Computed values

Formula & Space group & Case & Functional & Remark & Result \\
\hline
Ag$_2$LaYSe$_4$ & P2/m & - & GGA-PBEsol & - & mean atomic volume 23.8 Å³ per atom \\
SbNTe & P21/c & +1% biaxial strain in the (001) plane & rVV10 & - & cell parameter a 8.849 Å; b 4.841 Å; cell parameter along the c axis 9.894 Å; density 4.180 g/cm3; average nearest-neighbor distance 2.242 Å; shortest Te nearest-neighbour distance 2.810 Å \\
ordered InSb$_{0.5}$As$_{0.5}$ & P$\bar{4}$m2 & - & GGA-PBEsol & - & polycrystalline shear modulus in the Voigt-Reuss-Hill approximation 22.38 GPa; Young's modulus (Voigt–Reuss–Hill average) 58.21 GPa; c$_{11}$ 82.74 GPa; c$_{12}$ 25.04 GPa; c$_{13}$ 38.61 GPa; c$_{33}$ 67.45 GPa \\
Na3Li3H4At2 & C222 & - & r²SCAN & - & static dielectric constant 14.6 \\
Ca$_2$PdNiZn & Imm2 & - & HSE & - & B$_0$ 60 GPa \\
Ga$_2$AlP$_2$As & I$\bar{4}$m2 & - & DFT-LDA & - & c$_{13}$ 63.97 GPa; c$_{33}$ 128.6 GPa; c$_{44}$ 61.36 GPa; ν$_{VRH}$ 0.265; empirical-model Hv 7.259 GPa; isotropic aggregate V$_P$ 6.102 km/s \\
HfSnPtSe$_6$ & R3 & (0001) biaxial strain, ε = -1.2% & rVV10 & - & lowest optical-branch frequency at the BZ center (negative for an imaginary mode) -30.92 1/cm \\
L10 VPt & - & -1% strain applied along the [001] axis & PET-OMat-S (machine-learned potential) & without LO-TO splitting & highest optical phonon frequency at Γ 219 1/cm \\